First-principles data

With MACE-MPA-0+D3(BJ) (machine-learned potential), we obtain for BiSbTe3 in C2/m a volume per atom of 33.5 A^3/atom.
With r2SCAN, we obtain for CGe2Sn3 in I-4m2 (-1% uniaxial strain along [001]) a lattice parameter a of 4.083 Å, a lattice constant c of 17.26 Å, a volumetric mass density of 5.928 g/cm^3, an average distance from each atom to its closest neighbor of 2.460 Å, a distance from tin to the closest atom in its first coordination shell of 2.334 Å and a distance from Sn to its farthest first-shell neighbor of 2.590 Å.
With GW (G₀W₀@HSE06), we obtain for SrCaRuH6 in F-43m a calculated VBM–CBM gap of 4.33 eV.
Calculations on BiGaGe2Se5 in Cm with PBEsol yield a formation energy per atom of -0.28 eV/atom.
Calculations on sodium zinc aluminum telluride (NaZn2AlTe4) in I-42m with HSE06 yield a calculated minimum vertical band gap of 2.102 eV, a harmonic mean of the directional hole effective masses of 0.362 m_e, a shear modulus (VRH average) of 13.89 GPa, a modulus of elasticity (Hill average) of 37.16 GPa, an elastic constant C11 of 52.81 GPa and an elastic constant C12 of 30.35 GPa.
With PET-OMat-S (machine-learned potential), we obtain for AsB5P3Sb in R3m (+3.6% shear strain between [1-100] and [0001]) a lowest optical phonon frequency at Γ (imaginary shown as negative) of 84.59 cm^-1.
With HSE06+D3, we obtain for F2O6P2Ti in P-3m1 (+1.5% biaxial strain in the (0001) plane, other dimensions held) (remark: without LO-TO splitting) a highest phonon wavenumber at q = 0 (without LO–TO splitting) of 1160 cm^-1.
Calculations on Hg2SSe3Te2 in Cm (-0.75% biaxial strain in the (001) plane) with CAM-B3LYP+SOC yield a calculated VBM–CBM gap of 3.28 eV.